First-principles data

We ran transition-state theory on rev-vdW-DF2//r2SCAN+rVV10 on the reaction Si2H6(g) + H* → SiH3* + SiH4(g) (exchange with a surface group; the molecule's Si atom gives one of its own H atoms to the leaving group, and takes the surface's) at a surface Si atom on H-terminated Si(001)-(2×1) with one subsurface Ge atom directly below the reaction site (2.36 nm² cell) (remark: not checked against measurements) and found that its log10 of the surface reaction rate constant in s⁻¹, starting from the adsorbed state, at 800 °C is 4.5. We ran transition-state theory on r2SCAN+rVV10 on the etch step (*Ge)SiF3 + *Ge-F → *Ge + *Ge + SiF4(g) (SiF4 leaving, with a neighbour's F; once the site has reacted with 2 F2; Ge in place of two of the site's Si neighbours) on mono-F-terminated Si(100)-(2×1) (one F bonded to each dimer atom) (1.18 nm² cell) (remark: this method missed its lab check on barriers) and found that its decimal logarithm of the rate constant for surmounting the barrier (s⁻¹) at T = 25 °C is 2.6, its decimal logarithm of the rate constant for surmounting the barrier (s⁻¹) at T = 250 °C is 7.0 and its decimal logarithm of the rate constant for surmounting the barrier (s⁻¹) at T = 600 °C is 9.4. When the reaction Cl* + H* → HCl(g) (recombinative desorption) at the two atoms of one dimer (Ge-Cl and Ge-H) on otherwise clean Ge(001)-2×1, strained by −1.5% in its plane (2.48 nm² cell) is calculated with transition-state theory on RPBE//r2SCAN+rVV10 (remark: r2SCAN+rVV10 missed its lab check on barriers; the products lie above the transition state), the decadic logarithm of the kinetic constant for passing over the barrier, k in s⁻¹, at 300 °C is 1.1, the decadic logarithm of the kinetic constant for passing over the barrier, k in s⁻¹, at 400 °C is 2.9 and the decadic logarithm of the kinetic constant for passing over the barrier, k in s⁻¹, at 500 °C is 4.2. We ran transition-state theory on r2SCAN+rVV10 on the reaction Si2H6(g) → Si2H5* + H* (dissociative adsorption) at the two atoms of one dimer (bare Si and bare Si) on clean Si(001)-(2×1) with a single substitutional C in the top layer, at the nearest equivalent site not directly bonded to the reaction site (2.36 nm² cell) (remark: this method missed its lab check on barriers) and found that its log10 of the surface reaction rate constant in s⁻¹, starting from the adsorbed state, at 800 °C is 11.5 and its log10 of the surface reaction rate constant in s⁻¹, starting from the adsorbed state, at 1000 °C is 11.6.